Simulation summary

formula; system; functional; remark; result
H-terminated Si(110) with an additional 3.2 H per nm²; recoil ejection of SiH3 from the surface, COM kick to SiH3 along the outward normal, 1 Si-Si bond to slab, group's Si at depth 0.91 Å from topmost atom, A_cell = 1.25 nm², T = 0 K; r2SCAN+rVV10 on r2SCAN geometries; the same calculation in r2SCAN missed its lab check on differences between elements' cohesive energies; frozen-fragment dissociation energy for loss of neutral SiH3 3.04 eV
MoS2 monolayer with 11.5 added O atoms/nm²; recoil ejection of SO2 from the surface, whole SO2 group kicked along the outward surface normal, 2 S–O bonds to the surface, group's S atom 3.55 Å below the topmost atom, 1.40 nm² cell, 0 K; r2SCAN; not checked against measurements; frozen-fragment dissociation energy for loss of neutral SO2 4.66 eV
initially bare amorphous InGaZnO4, then modified (added HCl: 0.9 per nm²); recoil ejection of Cl from the surface, kick along the outward normal to the Cl atom, which has 2 Cl-Zn bonds to the surface and is outermost, 1.16 nm² cell at 0 K; PBEsol on r2SCAN geometries; "not checked against measurements; not converged with the k-mesh; a learned potential made the glass"; energy to remove a neutral Cl atom to infinity without relaxation 4.57 eV
rearranged form of fluorinated wurtzite ZnO(10-10), with F; recoil ejection of F from the surface, kick along the outward normal to the F atom, which has 2 F-Zn bonds to the surface and is outermost, 1.34 nm² cell at 0 K; PBEsol on r2SCAN geometries; not checked against measurements; energy to remove a neutral F atom to infinity without relaxation 5.54 eV
bare TiN(111), ending in Ti; recoil ejection of N from the surface, primary knock-on atom N, 1.14 Å deeper than the outermost atom, 6 N–Ti bonds to the slab, directed along the normal toward vacuum, 0.93 nm² cell, 0 K; r2SCAN; "not checked against measurements; r2SCAN probably overstates the slab's magnetism"; energy to remove a neutral N atom to infinity without relaxation 8.67 eV
GaN(10-10) fully terminated with NH2 on the top Ga atoms and H on the top N atoms, one per atom; recoil ejection of Ga(NH2) from the surface, whole Ga(NH2) group kicked along the outward surface normal, 3 Ga–N bonds to the surface, group's Ga atom 2.47 Å below the topmost atom, 0.99 nm² cell, 0 K; HSE06 on r2SCAN geometries; not checked against measurements; frozen-fragment dissociation energy for loss of neutral Ga(NH2) 7.53 eV
initially bare Mo(100), then modified (added Cl: 2.5 per nm²); recoil ejection of Cl from the surface, kick along the outward normal to the Cl atom, which has 2 Cl-Mo bonds to the surface and is outermost, 0.79 nm² cell at 0 K; RPBE on r2SCAN geometries; the same calculation in r2SCAN missed its lab check on differences between elements' cohesive energies; energy to remove a neutral Cl atom to infinity without relaxation 4.24 eV
initially bare NiAl(110), then modified (added Cl: 4.3 per nm²); recoil ejection of Al from the surface, kick along the outward normal to the Al atom, which has 6 Al-Ni, 4 Al-Al and 1 Al-Cl bonds to the surface and lies 1.92 Å below the highest atom, 0.92 nm² cell at 0 K; r2SCAN; not checked against measurements; energy to remove a neutral Al atom to infinity without relaxation 5.84 eV
clean amorphous HfO2 after addition of HCl at 2.5 nm⁻²; recoil ejection of Hf from the surface, kick along the outward normal to Hf, 5 Hf-O and 2 Hf-Cl bonds to the surface, 1.56 Å below the highest atom, 1.19 nm² cell at 0 K; PBEsol on r2SCAN geometries; "not checked against measurements; a learned potential made the glass"; energy to remove a neutral Hf atom to infinity without relaxation 23.58 eV
initially bare Al(100), then modified (added F: 3.1 per nm²); recoil ejection of AlF from the surface, kick along the outward normal to the group AlF as a whole with ligands that it shared with its neighbours, which has 7 Al-Al and 1 F-Al bonds to the surface and whose Al lies 3.82 Å below the highest atom, 1.27 nm² cell at 0 K; PBEsol on r2SCAN geometries; the same calculation in r2SCAN missed its lab check on differences between elements' cohesive energies; frozen-fragment dissociation energy for loss of neutral AlF 4.79 eV
W(110)-(2×1)-O, 0.5 ML O in threefold hollow sites; recoil ejection of O from the surface, kicked atom O, the highest in the slab, with 3 O-W bonds to the surface, launched at 25° to the outward surface normal, azimuth random among open directions, cell area 1.13 nm², 0 K; r2SCAN; this method missed its lab check on differences between elements' cohesive energies; energy to remove a neutral O atom to infinity without relaxation 7.39 eV
initially bare Ru(0001), then modified (added Cl: 1.3 per nm²); recoil ejection of RuCl from the surface, kick along the outward normal to the group fragment of 1 Ru and 1 Cl as a whole with ligands that it shared with its neighbours, which has 9 Ru-Ru and 2 Cl-Ru bonds to the surface and whose Ru lies 1.95 Å below the highest atom, 0.76 nm² cell at 0 K; r2SCAN+rVV10 on r2SCAN geometries; the same calculation in r2SCAN missed its lab check on differences between elements' cohesive energies; frozen-atom removal energy (to take neutral fragment of 1 Ru and 1 Cl far away with every atom frozen) 9.21 eV
fluorinated bixbyite Y2O3(111), with 9.3 F per nm²; recoil ejection of O from the surface, kick along the outward normal to the O atom, which has 3 O-Y bonds to the surface and lies 0.35 Å below the highest atom, 1.94 nm² cell at 0 K; r2SCAN+rVV10 on r2SCAN geometries; not checked against measurements; energy to remove a neutral O atom to infinity without relaxation 9.97 eV
initially bare Cu(111), then modified (added F: 6.1 per nm²); recoil ejection of Cu from the surface, kick along the outward normal to the Cu atom, which has 9 Cu-Cu and 1 Cu-F bonds to the surface and lies 1.44 Å below the highest atom, 0.66 nm² cell at 0 K; r2SCAN+rVV10 on r2SCAN geometries; the same calculation in r2SCAN missed its lab check on differences between elements' cohesive energies; energy to remove a neutral Cu atom to infinity without relaxation 4.79 eV
Si0.5Ge0.5(100)(2×1) with one H at each end of every dimer, after taking up 2.4 × 10¹⁴ HF/cm²; recoil ejection of SiH2 from the surface, whole SiH2 group kicked along the outward surface normal, 2 Si–Ge bonds to the surface, group's Si atom 2.95 Å below the topmost atom, 1.22 nm² cell, 0 K; RPBE on r2SCAN geometries; not checked against measurements; frozen-fragment dissociation energy for loss of neutral SiH2 3.92 eV
initially clean Ge(100)-p(2×2) (asymmetric dimers) with 0.8 HF/nm² added; recoil ejection of F from the surface, topmost F, bonded to 1 surface Ge atom, initial velocity along the outward normal, 1.28 nm² supercell, T = 0 K; HSE06 on r2SCAN geometries; the same calculation in r2SCAN missed its lab check on differences between elements' cohesive energies; energy to remove a neutral F atom to infinity without relaxation 4.74 eV